DFT results

At the GGA-PBE level, V3Sb [Pm-3n] (on the lattice of Nb3Sb) (remark: doubtful) shows a DOS within ~0.2 eV of E_F of 0.866 states/eV per atom.
At the r²SCAN level, trigonal InAuPdSn [P3m1, no. 156] shows a lowest zone-center optical phonon frequency (negative if imaginary) of 77.75 1/cm.
According to PET-OMAD-S (machine-learned potential), tetragonal Na2HF [P4/mmm, no. 123] has a bulk elastic modulus of 30 GPa.
At the HSE06@PBE level, trigonal CaMg2As2 [P-3m1, no. 164] (at p = 2 GPa) shows a computed bandgap of 1.88 eV.